First-principles data

At the rev-vdW-DF2 level, a neutral Ge-on-Sb antisite (site 2 of 2) in GeSb2S4 [R3m] (28-atom cell) shows an average outward relaxation of the first-neighbor shell around the defect of -0.033 Å and a maximum atomic displacement in the host lattice of 0.141 Å. According to PBEsol, the (010) monoclinic ordered Mg0.25Zn0.75O surface [Cm, no. 8] (4.9-Å-thick slab) has an IP of 5.84 eV. According to PBEsol, orthorhombic CN2Ta3 [Amm2, no. 38] has a mean atomic volume of 11.5 Å3/atom. According to WC, the (111) surface of NiAg3 [Pm-3m] (4.5 Å film) (remark: doubtful: it includes the strain energy of another functional's geometry) has an E_surf of 1.17 J/m2. According to rSCAN, the (11-20) surface of B2NP [R3m] (5.8 Å film) (remark: doubtful: it includes the strain energy of another functional's geometry) has an E_surf of -0.07 J/m2. According to rev-vdW-DF2, the (010) orthorhombic HfMo surface [Cmmm, no. 65] (9.8-Å-thick slab) has an E_vac − E_F of 4.26 eV. According to PBEsol, tetragonal LaSbTe [P4/nmm, no. 129] (remark: doubtful) has a DOS within ~0.2 eV of E_F of 0.235 states/eV per atom. According to LDA, the (010) surface of TiNbMo2 [Imm2] (4.4 Å film) has an E_surf of 2.87 J/m2.